With RPBE, we obtain for Bi diffusion along the coincidence interface of Cu(111) with bcc Ta(110) (domain matching at 14:10 surface unit cells, 10.2° twist, Ta carrying strains of 3.1% and -2.7%) (remark: the same calculation in r2SCAN missed its lab check; an idealized interface) an excess energy of Bi on a substitutional site over the most favorable Bi configuration there of 0.00 eV and an energy difference between the substitutional Bi–vacancy pair on Cu sites and the most stable state of Bi there of 0.08 eV.
With DFT-PBEsol, we obtain for interfacial diffusion of Bi at the Rh(111)/α-Al2O3(0001) coincidence interface with Al termination (3:1 coincidence cell, rotation angle 30°, Al2O3 strained by -2.2% and -2.2%) (remark: the same calculation in r2SCAN missed its lab check; an idealized interface; the cell's two interfaces act on each other across the thin layer) an excess energy of Bi on a substitutional site over the most favorable Bi configuration there of 0.00 eV and an energy difference between the substitutional Bi–vacancy pair on Rh sites and the most stable state of Bi there of 0.29 eV.
With DFT-r2SCAN, we obtain for diffusion of Bi along the Σ11 (113)[1-10] symmetric tilt GB in fcc Cu (remark: this method missed its lab check) an excess energy of Bi on a substitutional site over the most favorable Bi configuration there of 0.00 eV and an energy difference between the substitutional Bi–vacancy pair on Cu sites and the most stable state of Bi there of 0.05 eV.